We ran DFT (PBE) on sudburyite (PdSb) (space group P63/mmc) (+4.5% biaxial strain in the (10-10) plane, other dimensions held) and found that its mean distance to the closest neighbouring atom is 2.846 Å, its minimum distance from Sb to its nearest neighbors is 2.846 Å and its largest Sb–ligand distance in the first coordination shell is 2.867 Å.
When the Mo-Rh compound MoRh (space group No. 65) (lattice parameters set to MoAg values) is calculated with DFT (PBEsol), the mean distance to the closest neighbouring atom is 2.632 Å and the average Rh-site bond length (14 nearest neighbors) is 2.931 Å.
We ran DFT-LDA on the Sr-Hf-Mn-Ga compound SrHfMn<sub>2</sub>Ga<sub>10</sub> (space group No. 47) (+2.4% (001) biaxial strain, out-of-plane dimension fixed) and found that its mean distance to the closest neighbouring atom is 2.574 Å, its minimum distance from Mn to its nearest neighbors is 2.416 Å and its largest Mn–ligand distance in the first coordination shell is 2.490 Å.
We ran r2SCAN meta-GGA on scandium indium bismuth oxide (ScInBi<sub>2</sub>O<sub>6</sub>) (space group No. 146) (applied [0001]–[11-20] shear of +6.75%) and found that its mean distance to the closest neighbouring atom is 2.114 Å, its minimum distance from O to its nearest neighbors is 2.051 Å and its largest O–ligand distance in the first coordination shell is 2.668 Å.
We ran DFT (PBEsol) on Al (space group Fm-3m) (remark: doubtful) and found that its mean distance to the closest neighbouring atom is 2.842 Å and its average Al-site bond length (12 nearest neighbors) is 2.842 Å.
When indium aluminum gallium oxide (In<sub>2</sub>AlGaO<sub>6</sub>) (space group No. 8) (+1.6% (001) biaxial strain, out-of-plane dimension fixed) is calculated with DFT (PBEsol), the mean distance to the closest neighbouring atom is 1.934 Å, the minimum distance from Ga to its nearest neighbors is 1.844 Å and the largest Ga–ligand distance in the first coordination shell is 1.918 Å.
We ran DFT (PBE) on calcium titanium ruthenium oxide (Ca<sub>2</sub>TiRuO<sub>6</sub>) (space group No. 123) (lattice parameters set to Sr<sub>2</sub>TiRuO<sub>6</sub> values) and found that its mean distance to the closest neighbouring atom is 2.120 Å and its average Ca-site bond length (12 nearest neighbors) is 2.788 Å.
We ran DFT (PBEsol) on RbLiTa2O6 (space group R3) (on the lattice of KLiTa2O6) and found that its mean distance to the closest neighbouring atom is 2.021 Å and its average Rb-site bond length (12 nearest neighbors) is 2.801 Å.
When barium hafnium oxide (Ba<sub>2</sub>HfO<sub>4</sub>) (space group No. 139) is calculated with DFT (PBEsol), the mean distance to the closest neighbouring atom is 2.243 Å, the cell parameter a is 4.144 Å, the unit cell dimension c is 13.44 Å and the average Hf-site bond length (6 nearest neighbors) is 2.079 Å.
We ran DFT (PBE) on BiSbO<sub>4</sub> (bismuth antimonate) (space group No. 115) (remark: doubtful) and found that its mean distance to the closest neighbouring atom is 2.182 Å, its unit cell dimension c is 5.860 Å and its average Sb-site bond length (4 nearest neighbors) is 2.079 Å.
When TiNiCo2Si2 (space group P21/c) (+1.2% shear strain between [100] and [010]) is calculated with DFT (PBEsol), the mean distance to the closest neighbouring atom is 2.297 Å, the minimum distance from Ti to its nearest neighbors is 2.567 Å and the largest Ti–ligand distance in the first coordination shell is 2.783 Å.
When ordered HgS<sub>0.25</sub>Se<sub>0.75</sub> (space group No. 8) (lattice parameters set to Cd<sub>4</sub>SSe<sub>3</sub> values) is calculated with DFT (PBEsol), the mean distance to the closest neighbouring atom is 2.584 Å and the average Hg-site bond length (4 nearest neighbors) is 2.610 Å.
When Ga2AsSb (space group R3m) (+4.5% uniaxial strain along [0001], other dimensions held) is calculated with r2SCAN meta-GGA, the mean distance to the closest neighbouring atom is 2.568 Å, the minimum distance from Sb to its nearest neighbors is 2.623 Å and the largest Sb–ligand distance in the first coordination shell is 2.750 Å.
When a sheet of InTe is calculated with DFT (PBE), the mean distance to the closest neighbouring atom is 2.854 Å, the vertical height h between the lowest and highest atoms is 5.595 Å, the cell parameter a is 4.383 Å and the average Te-site bond length (3 nearest neighbors) is 2.885 Å.
When Al<sub>2</sub>SbPO<sub>8</sub> (space group No. 16) (lattice parameters set to Al<sub>2</sub>BiPO<sub>8</sub> values) is calculated with PBE+D3(BJ), the mean distance to the closest neighbouring atom is 1.738 Å and the average Sb-site bond length (4 nearest neighbors) is 1.944 Å.
We ran DFT (PBE) on CoNi7Al8 (space group Pmmm) (+1% biaxial strain in the (001) plane, other dimensions held) and found that its mean distance to the closest neighbouring atom is 2.514 Å, its minimum distance from Ni to its nearest neighbors is 2.513 Å and its largest Ni–ligand distance in the first coordination shell is 2.526 Å.
We ran DFT (PBE) on ZnSnO<sub>3</sub> (zinc metastannate) (space group No. 12) (+1.6% (100) biaxial strain, out-of-plane dimension fixed) and found that its mean distance to the closest neighbouring atom is 2.006 Å, its minimum distance from Zn to its nearest neighbors is 1.952 Å and its largest Zn–ligand distance in the first coordination shell is 2.091 Å.
When cubic perovskite strontium cobaltite (space group No. 221) (+2% (111) biaxial strain, out-of-plane dimension fixed) is calculated with DFT (PBEsol), the mean distance to the closest neighbouring atom is 2.072 Å, the minimum distance from Co to its nearest neighbors is 1.917 Å and the largest Co–ligand distance in the first coordination shell is 1.917 Å.
We ran DFT-LDA on a 2D sheet of ZrAsBr (-1.2% in-plane uniaxial strain perpendicular to the shortest lattice vector) and found that its mean distance to the closest neighbouring atom is 2.648 Å, its vertical height h between the lowest and highest atoms is 3.238 Å, its minimum distance from Zr to its nearest neighbors is 2.565 Å, its largest Zr–ligand distance in the first coordination shell is 2.829 Å and its transverse in-plane strain ε<sub>trans</sub> is 0.280 %.
When an atomically thin sheet of WNbTe4 (both in-plane lattice constants changed by +1%) is calculated with DFT (PBE), the mean distance to the closest neighbouring atom is 2.761 Å, the vertical height h between the lowest and highest atoms is 3.794 Å, the minimum distance from Nb to its nearest neighbors is 2.801 Å and the largest Nb–ligand distance in the first coordination shell is 2.838 Å.
We ran r2SCAN meta-GGA on ordered Hf<sub>0.5</sub>Zr<sub>0.5</sub>O<sub>2</sub> (space group No. 7) (+1.6% (001) biaxial strain, out-of-plane dimension fixed) and found that its mean distance to the closest neighbouring atom is 2.076 Å, its minimum distance from Zr to its nearest neighbors is 2.053 Å and its largest Zr–ligand distance in the first coordination shell is 2.311 Å.
We ran r²SCAN+D3(BJ) on zirconium molybdenum sulfide (ZrMoS<sub>4</sub>) (space group No. 8) (lattice parameters set to TiMoS<sub>4</sub> values) and found that its mean distance to the closest neighbouring atom is 2.422 Å and its average Zr-site bond length (6 nearest neighbors) is 2.511 Å.
When a 2D sheet of ordered In<sub>0.5</sub>Ga<sub>0.5</sub>Se (uniaxial strain of +1% parallel to the shortest primitive vector) is calculated with DFT (PBEsol), the mean distance to the closest neighbouring atom is 2.553 Å, the vertical height h between the lowest and highest atoms is 5.080 Å, the minimum distance from Ga to its nearest neighbors is 2.498 Å, the largest Ga–ligand distance in the first coordination shell is 2.607 Å and the transverse in-plane strain ε<sub>trans</sub> is -0.256 %.
When Ni3Ag3Bi2 (space group Pm) (on the lattice of Ni3Ag3Sn2) is calculated with DFT (PBEsol), the mean distance to the closest neighbouring atom is 2.592 Å and the average Bi-site bond length (11 nearest neighbors) is 2.794 Å.
When SrSnO<sub>3</sub> (strontium stannate) (space group No. 221) (lattice parameters set to SrTiO<sub>3</sub> values) is calculated with r2SCAN meta-GGA, the mean distance to the closest neighbouring atom is 2.119 Å and the average Sn-site bond length (6 nearest neighbors) is 1.957 Å.
When Cu3Ga (space group Pm-3m) (on the lattice of Ni3Ga) is calculated with DFT (PBEsol), the mean distance to the closest neighbouring atom is 2.496 Å and the average Cu-site bond length (12 nearest neighbors) is 2.496 Å.
When ruthenium palladium nickel silicide (Ru<sub>4</sub>PdNi<sub>3</sub>Si<sub>4</sub>) (space group No. 6) (under uniaxial strain of +1% in the [010] direction, other dimensions fixed) is calculated with r2SCAN meta-GGA, the mean distance to the closest neighbouring atom is 2.366 Å, the minimum distance from Ru to its nearest neighbors is 2.323 Å and the largest Ru–ligand distance in the first coordination shell is 2.942 Å.
When the Hg-Bi compound Hg<sub>3</sub>Bi<sub>2</sub> (space group No. 164) (lattice parameters set to Au<sub>3</sub>Bi<sub>2</sub> values) is calculated with DFT (PBE), the mean distance to the closest neighbouring atom is 2.929 Å.
We ran DFT (PBE) on HfZrVN3 (space group P3m1) (on the lattice of HfZrNbN3) and found that its mean distance to the closest neighbouring atom is 2.220 Å and its average V-site bond length (6 nearest neighbors) is 2.197 Å.
We ran DFT (PBE) on the Zr-Co-Au compound Zr<sub>4</sub>CoAu (space group No. 97) (applied [100]–[001] shear of +2.4%) and found that its mean distance to the closest neighbouring atom is 2.769 Å, its minimum distance from Au to its nearest neighbors is 2.671 Å and its largest Au–ligand distance in the first coordination shell is 2.861 Å.
We ran DFT (PBEsol) on a 2D sheet of ordered ReTe<sub>1.5</sub>S<sub>0.5</sub> and found that its mean distance to the closest neighbouring atom is 2.517 Å, its vertical height h between the lowest and highest atoms is 3.716 Å, its cell parameter a is 3.224 Å, its b lattice parameter is 6.133 Å and its average Re-site bond length (6 nearest neighbors) is 2.633 Å.
We ran DFT (PBEsol) on MoIrCoNi (space group Pmmm) (on the lattice of NbIrCoNi) and found that its mean distance to the closest neighbouring atom is 2.602 Å and its average Mo-site bond length (12 nearest neighbors) is 2.625 Å.